Calculated properties

Task: estimate the r2SCAN+rVV10 result for K4SnTe2Se2 [Pnma].
Answer: formation enthalpy -1.12 eV per atom

Q: What does r²SCAN give for MgCr2B6 [Immm]?
A: The formation enthalpy is -0.24 eV per atom.

Task: estimate the r2SCAN+rVV10 result for Ta2P3Se8 [Pbam].
Answer: formation enthalpy -0.38 eV per atom

Task: estimate the r2SCAN+rVV10 result for trichlorobiphenyl [Cc].
Answer: formation enthalpy -0.04 eV per atom

Task: estimate the r²SCAN result for YPd4CuZn2 [R-3m].
Answer: formation enthalpy -0.56 eV per atom

Q: What does r²SCAN give for MgNb3Ru4 [I4/mmm]?
A: The formation enthalpy is -0.37 eV per atom.

Q: What does r²SCAN give for Mg2Fe3Sn [R-3m]?
A: The formation enthalpy is 0.10 eV per atom.

Q: What does r²SCAN give for Tm2Pd2In [P4/mbm]?
A: The formation enthalpy is -0.97 eV per atom.

Q: What does r²SCAN give for RuRh [P-3m1]?
A: The formation enthalpy is -0.01 eV per atom.

Task: estimate the r²SCAN result for La5NiAu2 [Pbam].
Answer: formation enthalpy -0.53 eV per atom

Q: What does r²SCAN give for Mg2Ni2Ge3 [C2/m]?
A: The formation enthalpy is -0.22 eV per atom.

Task: estimate the r²SCAN result for Rh3InGa2 [P4/mmm].
Answer: formation enthalpy -0.66 eV per atom

Q: What does r²SCAN give for Rb2CdPd3F12 [C2/m]?
A: The formation enthalpy is -1.99 eV per atom.

Task: estimate the r2SCAN+U result for Ba3Mn2IrO9 [R-3m].
Answer: formation enthalpy -2.31 eV per atom

Task: estimate the r2SCAN+rVV10 result for CsEuMgS3 [Cmcm].
Answer: formation enthalpy -1.77 eV per atom

Task: estimate the r²SCAN result for Ag4Zn3Al2 [P-1].
Answer: formation enthalpy -0.04 eV per atom

Q: What does r²SCAN give for TiCu6Al6 [Immm]?
A: The formation enthalpy is -0.31 eV per atom.

Task: estimate the r²SCAN result for WIrPt [Imm2].
Answer: formation enthalpy -0.29 eV per atom

Q: What does r2SCAN+rVV10 give for Tl2Mg3Cl8 [C2/m]?
A: The formation enthalpy is -1.90 eV per atom.

Task: estimate the r²SCAN result for Sr2AgGe [P21/m].
Answer: formation enthalpy -0.48 eV per atom

Q: What does r2SCAN+U give for Mn2Si2O7 [C2/m]?
A: The formation enthalpy is -2.57 eV per atom.

Task: estimate the r²SCAN result for Cs3Ag2InF9 [P-3m1].
Answer: formation enthalpy -2.44 eV per atom

Q: What does r²SCAN give for La5Ru2 [C2/c]?
A: The formation enthalpy is -0.29 eV per atom.

Task: estimate the r²SCAN result for Sr3Au2In3 [Cmcm].
Answer: formation enthalpy -0.67 eV per atom

Task: estimate the r²SCAN result for Ba2Au4Sn3Bi [P-4m2].
Answer: formation enthalpy -0.62 eV per atom

Task: estimate the r²SCAN result for Cd2Ti3O8 [C2/m].
Answer: formation enthalpy -2.71 eV per atom

Q: What does r²SCAN give for Y6NiRu5 [Cmmm]?
A: The formation enthalpy is -0.31 eV per atom.

Task: estimate the r²SCAN result for FeRhP6 [C2/m].
Answer: formation enthalpy -0.48 eV per atom

Q: What does r²SCAN give for chlorargyrite (silver(I) chloride)?
A: The formation enthalpy is -0.64 eV per atom.
When it is measured, the formation enthalpy is -127.1 kJ/mol (chlorargyrite, 298.15 K).

Task: estimate the r2SCAN+rVV10 result for C18H20N2Se2 [P-1].
Answer: formation enthalpy 0.01 eV per atom

Q: What does r²SCAN give for VRh2Ir [Ama2]?
A: The formation enthalpy is -0.48 eV per atom.

Q: What does r2SCAN+rVV10 give for SnGe2F6 [C2/c]?
A: The formation enthalpy is -2.25 eV per atom.